## Cu2LiAsS4 (space group I-4, tetragonal)
HSE06 results
formation energy per atom: -0.50 eV/atom

## Nb6Zr3NaN6S6 (space group P-31m, trigonal)
PBEsol results
formation energy per atom: -1.48 eV/atom